Calculated properties

HSE06 hybrid DFT run on BaNpF6 in No. 225 finished: theoretical least direct gap = 4.27 eV
r²SCAN+rVV10 run on C49H26 in No. 1 finished: theoretical least direct gap = 1.52 eV
HSE06 hybrid DFT run on TlSb3F18 in No. 147 finished: theoretical least direct gap = 4.92 eV, theoretical band gap with spin-orbit coupling = 4.93 eV, theoretical least direct gap with spin-orbit coupling = 4.93 eV
HSE06 hybrid DFT run on CdVF6 in No. 2 finished: theoretical least direct gap = 3.31 eV